Simulation summary

DFT-r2SCAN predicts that a Zn atom (with a share of the trapped electrons; neighbours O at 1.94, 1.98 and 2.13 Å; nearest metal In at 2.52 Å; 2.7 Å from the defect) at an O vacancy holding one H (charge -1; as H on metal; the missing O was bonded to 1 In, 2 Ga and 1 Zn; nearest metals Ga at 1.8 Å, In at 2.5 Å, Ga at 2.5 Å, Zn at 2.7 Å and Zn at 2.9 Å) in a-InGaZnO4 at a low density of 5.53 g/cm³ (remark: a learned potential made the glass; it may ionize in a larger cell; metals trap two of the electrons, and in HSE06 such forms are almost never as stable as charge +1; includes a lasting rearrangement of the glass) has a change in s-orbital occupation in the atomic sphere relative to the same atom in the defect-free structure of 0.06. DFT-r2SCAN gives an In atom (with a share of the trapped electrons; neighbours O at 2.13, 2.17 and 2.30 Å; nearest metal Ga at 2.59 Å; 5.25 Å from the defect) at an O vacancy holding one H (charge -1; as H on metal; the missing O was bonded to 2 In and 1 Ga; nearest metals In at 2.0 Å, In at 2.3 Å, Ga at 2.4 Å, Ga at 3.0 Å and Zn at 3.5 Å) in In-Ga-Zn oxide (amorphous, 3:1:2 metal atomic ratio) (remark: a learned potential made the glass; metals trap two of the electrons, and in HSE06 such forms are almost never as stable as charge +1) a change in s-orbital occupation in the atomic sphere relative to the same atom in the defect-free structure of 0.26. DFT-r2SCAN gives a Ga atom (with a share of the trapped electrons; neighbours O at 1.98, 2.04, 2.04 and 2.05 Å; nearest metal Ga at 2.56 Å; 1.64 Å from the defect) at an O vacancy (charge 0; the missing O was bonded to 3 Ga; nearest metals Ga at 1.5 Å, Ga at 1.6 Å, Ga at 2.3 Å, In at 3.1 Å and Ga at 3.4 Å) in amorphous indium-gallium oxide (1:5 In:Ga) (remark: a learned potential made the glass) a change in s-orbital occupation in the atomic sphere relative to the same atom in the defect-free structure of 0.10. DFT-r2SCAN predicts that a Ga atom (with a share of the trapped electrons; neighbours O at 1.83, 1.87 and 1.93 Å; nearest metal Zn at 2.74 Å; 1.57 Å from the defect) at an O vacancy (charge 0; the missing O was bonded to 1 In, 1 Ga and 2 Zn; nearest metals Ga at 1.6 Å, In at 1.7 Å, Zn at 2.4 Å, Zn at 2.5 Å and Zn at 3.5 Å) in In-Ga-Zn oxide (amorphous, 4:1:1 metal atomic ratio) (remark: a learned potential made the glass) has a change in s-orbital occupation in the atomic sphere relative to the same atom in the defect-free structure of 0.07.